First-principles data

According to DFT-r2SCAN, the Si primary knock-on atom (PKA) in ordered Si₀.₅Ge₀.₅ (F4̄3m, cubic) (11.9 eV PKA bonded to 4 Ge, 144-atom supercell, 0 K, recoil along [0.27 -0.77 1], 48° from the direction to a bonded neighbor, impact parameter 1.0 Å relative to the Si atom 3.8 Å ahead, single trajectory) (remark: not checked against measurements) has a stored energy of the relaxed damage of 7.02 eV. At the B3LYP-D4/C-PCM level, the first intermediate in the aqueous cleavage of the Sn-O bond of Sn(OH)3-OSi(OH)3 (a cluster model of a silicate of Sn) by HCl (3 further explicit waters, etchant at 1 mol/L, its parts already together, a path on which the metal first binds the new group; at this point: with the bond whole and a new group other than water on the metal) shows a length of the Sn–O bond to the leaving group of 2.025 angstrom, a Sn–Cl distance to the incoming group of 2.440 angstrom and a ∠(new ligand–central atom–leaving group) of 95 deg. At the HSE06 on r²SCAN geometries level, an O atom (bonded to 2 In and 1 Zn; to 2 In and 2 Zn without the defect; 2.23 Å from the defect) at interstitial H (charge -1; as a hydroxyl; nearest metals Zn at 2.3 Å, Zn at 2.3 Å, Zn at 2.5 Å, In at 2.7 Å and In at 3.1 Å) in amorphous mixed oxide of indium, gallium and zinc in the atomic proportions 4:2:3 (remark: such values missed their lab check; a learned potential made the glass; it may ionize in a larger cell; metals trap two of the electrons, and in HSE06 such forms are almost never as stable as charge +1) shows a ¹⁷O C_Q of 4.75 MHz. At the r²SCAN on r²SCAN+rVV10 geometries level, a C atom (bonded to 3 H and Pt; one of 2 alike) of intact adsorbed Pt(MeCp)Me3 on O(2×2)/Ru(0001) surface with hcp-site O at 1/4 ML coverage (adsorption density 0.99 nm⁻²) (remark: partly dissociated, with a bond stretched by over 18%) shows a Q_Bader of C (ground state) of -0.06 e, a q_Bader(C) with the core hole (hole charge included) of -1.03 e, a core-hole-induced increase in the adsorbate's Bader electron count (overestimates CT) of 0.76 and a range (max − min) of C 1s shifts over like atoms in the initial-state approximation of 0.16 eV. According to RPBE on rescaled r²SCAN geometries, the C-C pair (interstitial C) in Cu (Fm-3m) (108-site supercell) (remark: not checked against measurements; may not be converged with the k-mesh; only an order of magnitude, with no vibrational entropy) has a log₁₀ K_pair at 100 °C (dilute-limit equilibrium ratio of pair concentration to the product of isolated-solute concentrations, all per host atom) of 2.3 and a log₁₀ K_pair at 400 °C (dilute-limit equilibrium ratio of pair concentration to the product of isolated-solute concentrations, all per host atom) of 1.7. At the RPBE//rev-vdW-DF2 level, TiBr₃* → TiBr₂* + Br* on C49 TiSi₂(021) (Si-terminated, a < c < b setting) (remark: the surface itself rearranges) shows a transition-state energy relative to the adsorbed reactant of 0.17 eV. According to DFT-PBEsol, rocksalt MgO with 4 Mg replaced by Ba in a supercell of 16 formula units (single stress-free SQS cell, P1, axes apc ≤ bpc ≤ cpc) (remark: the same calculation in PBEsol on the r2SCAN+rVV10 structure missed its lab check; the rock-salt cell is probably only metastable; the rock-salt cell is partly reconstructed) has a high-frequency dielectric constant along a of 3.74, an optical dielectric constant along the b axis of 3.84 and an electronic (ion-clamped) permittivity along c of 3.73. According to HSE06 on r²SCAN geometries, an O atom (bonded to 2 In, 1 Ga and 1 Zn; 2.62 Å from the defect) at interstitial H (charge -1; as a hydroxyl; nearest metals Zn at 2.4 Å, Ga at 2.4 Å, Ga at 2.5 Å, Ga at 2.6 Å and In at 2.7 Å) in a-InGaZnO₄ (low density, 5.53 g/cc) (remark: such values missed their lab check; a learned potential made the glass; metals trap two of the electrons, and in HSE06 such forms are almost never as stable as charge +1; includes a lasting rearrangement of the glass) has a ¹⁷O C_Q of 2.02 MHz. According to r²SCAN-D4/SMD//B3LYP-D4 with no outer waters, the aqueous conversion of [CeCl(OH)(H2O)6]⁺ (dodecahedral, doublet) to [CeCl(OH)(H2O)5]⁺ (pentagonal bipyramidal, doublet) (water in the balanced reaction taken as liquid) (remark: not checked against measurements; Ce's f orbital was held fixed, which can move it by several kJ/mol) has a Gibbs energy change under standard-state conditions at 25 °C of 4.4 kJ mol⁻¹. At the RPBE//r²SCAN+rVV10 level, the etch step (*N)3Si(NH2) + HF(g) → (*N)2SiF(NH2) + *NH (HF breaking the Si-N back bond) on a-Si₃N₄ with 4.3 NH₂/nm² and 4.3 NH/nm² (initial d(Si-N) = 1.72, 1.75, 1.77, 1.77 Å at the reacting Si, 1.77 Å bond broken, cell area 1.16 nm²) (remark: not checked against measurements; its edge-sharing tetrahedra may be unusually reactive; one patch of a glass that a learned potential made; one site of one small amorphous model; the surface is metastable, as it has a lower form) shows an energy change on forming the product from the separated reactants of -0.61 eV. According to DFT-r2SCAN, an O atom (bonded to 1 In, 1 Ga and 2 Zn; 3.81 Å from the defect) at an O vacancy holding one H (charge +1; as H on metal; the missing O was bonded to 1 In and 3 Zn; nearest metals Zn at 1.8 Å, In at 2.1 Å, Zn at 2.3 Å, Zn at 2.5 Å and Zn at 3.6 Å) in amorphous mixed oxide of indium, gallium and zinc in the atomic proportions 1:1:2 (remark: not checked against measurements; a learned potential made the glass; without the cell's charged background, about 0.2 eV higher per unit of positive charge; with the core hole its sign may differ) has an initial-state O 1s core-level binding energy shift relative to the O average in the defect-free film of 0.41 eV and an initial-state ΔBE(O 1s) vs. the same atom without the defect of 0.23 eV. At the DFT-r2SCAN level, the (211) twin boundary in monoclinic HfO2 (remark: not checked against measurements; may depend on the cell's size) shows a work of separation from the relaxed surface energies of the pristine crystal of 2.67 J/m2. According to r²SCAN+rVV10//rev-vdW-DF2, H loss from cyclo[C(CH₂CH₃)CH₂CH₂CH₂CH₂]* to the surface, giving cyclo[C(CH₂CH₃)CH₂CH₂CH₂CH]* + H*, on Ir(211) (remark: not checked against measurements) has a ΔEr (each adsorbed species calculated separately) of -1.18 eV. At the DFT-r2SCAN level, wz-GaN with Sc on 16.7% of all cation sites, added plane by plane to adjacent (0001) layers (single-domain configuration, supercell of Ga₄₀Sc₈N₄₈, σij = 0 for all components) (remark: not checked against measurements) shows a C11 of 321 GPa, a C12 of 126 GPa, a C13 of 106 GPa, a C33 of 335 GPa and a C44 of 74 GPa. At the harmonic transition-state theory on optB88-vdW//rev-vdW-DF2 level, the decomposition of surface-bound SiH₂Br₂ to surface-bound SiHBr₂ and hydrogen adatom on Mo(321) (remark: the same calculation in rev-vdW-DF2 missed its lab check on barriers; the path may rise further; it probably has a faster way to split; only an estimate, as no saddle converged; a reactant or product has no intact minimum) shows a lg(k_fwd/s⁻¹) at 200 °C of 9.7, a lg(k_fwd/s⁻¹) at 300 °C of 10.2, a lg(k_fwd/s⁻¹) at 400 °C of 10.6 and a base-10 logarithm of the reactive sticking coefficient at 300 °C of 0.0. At the LC-ωPBE-D3(BJ)/SMD//B3LYP-D4 level, the transformation of SiF₂(NH₂)(NHSiH₃) plus H₃PO₄ into SiH₃(NH₂) plus SiF₂(NH₂)(OP(O)(OH)₂) under aqueous conditions (purely implicit solvation in pure water, undissociated molecules at 1 M) (remark: checked against only a few measurements) shows a G(products) − G(reactants) at 25 °C of -17.1 kJ mol⁻¹. At the HSE06 on r²SCAN+rVV10 geometries level, monoclinic (P21/c) HfO2 with Al on 12.5% of the cation sites and compensating vacancies on 3.12% of the O sites (clamped to the polar phase's (111) plane at -2% biaxial strain, in its own lowest orientation, one quasi-random Hf28Al4O62 cell) (remark: not checked against measurements) shows a theoretical band-gap energy (counting any defect levels) of 5.3 eV. At the r²SCAN+rVV10 level, one H2O molecule in SiO₂ glass of ordinary density modelled by the bond-switching method (static structure, most stable location in one simulation box, center-to-nearest-atom distance in undisturbed glass: 2.67 Å, shortest contact: H···O 1.87 Å) (remark: the glass is a bond-switching model) shows a molecular Bader charge of -0.01 e, a largest bond distance within the molecule of 0.972 angstrom, a Δr_max of the host atoms of 0.16 angstrom and a ΔE_strain of the amorphous host of 0.07 eV. At the DFT-HSE06 level, a vacant oxygen site in α-Al₂O₃ (R3̄c, rhombohedral) (charge +1, spin 1/2, about C2 symmetry, nucleus: O with 4 Al at 1.86 to 2.00 Å, 1.93 Å from the atom with the most spin, mean of 2 alike) shows a Fermi contact hyperfine coupling a_iso of ¹⁷O of -15.1 MHz, a uniaxial hyperfine constant b of the oxygen-17 nucleus (A∥ = a + 2b) of -3.91 MHz, a CQ(¹⁷O) of 1.93 MHz, a ηQ of 0.55, an atomic spin population (Voronoi partitioning) of 0.032 electrons and a spin-up minus spin-down s occupation in the atom's PAW sphere of 0.002 electrons. At the DFT-r2SCAN level, a silicon dopant on a lanthanum site paired with an oxygen interstitial in A-La₂O₃ (energetically preferred configuration in each charge state) (remark: the pair may not be bound; not checked against measurements) shows a relaxation volume in charge state +1 with the Fermi level at the valence band maximum of 10.7 Å^3, a relaxation volume ΔV_rel of the +1 charge state, Fermi energy at the conduction band edge of 11.0 Å^3, a dE_f/dε_∥ ((001) biaxial strain, tension positive, charge state +1, EF = E_VBM) of 214 meV/%, a rate of change of the formation energy with uniaxial-stress tensile strain along [100], q = +1, Fermi energy at the valence band edge, lowest value over orientations of -23 meV/% and a max ∂E_form/∂ε for [100] uniaxial stress, tension positive, maximum taken over orientations, charge state q = +1, εF = VBM of 73 meV/%. At the r²SCAN-D4//ωB97X-D3(BJ) level, the gas-phase reaction Hf(CH3)2Cp2 + cyclo[CH2SiH2CH2SiH2] → Hf(CH2SiH2CH2SiH2(cyclo[CHCHCHCHCH]))(CH3)2Cp (second reactant: a molecular model of a carbosilane ring of two Si; surface modeled: a low-k organosilicate) (remark: not checked against measurements) shows a heat of reaction ΔH at 298 K of 70.9 kJ mol⁻¹. At the DFT-r2SCAN level, an isolated [110] wire in vacuum, 1.16 nm in diameter, of rhodium silicide (RhSi) (P2₁3, cubic) (54 atoms per unit cell, composition Rh₂₇Si₂₇) shows an average change in bond distances from the unrelaxed bulk cut to the optimized geometry of -1.4 % and a maximum wire width measured from nucleus to nucleus of 10.7 angstrom. According to optB88-vdW//rev-vdW-DF2, the reaction P2* → 2 P* on Si-terminated NbSi₂(101̄2) (remark: the same calculation in rev-vdW-DF2 missed its lab check; the surface itself rearranges) has a transition-state energy relative to the adsorbed reactant of 0.73 eV. At the r²SCAN+rVV10 level, a shorted capacitor of polar (Pca21) ZrO2 (001) between WSi2(110) electrodes (8 cation planes thick, tetragonal WSi2 strained to fit the film, abrupt single-domain model, polarization counted from cubic fluorite) (remark: the same calculation in HSE06 missed its lab check; the electrode is strained by up to 7.2%) shows an EC − EF at the interface that the polarisation points away from of 1.37 eV, an n-type SBH (polarization into the interface) of 2.05 eV, an EF − EV at the interface that the polarisation points away from of 3.06 eV and a depth of the valence-band maximum below the electrode Fermi level (P toward the interface) of 2.38 eV.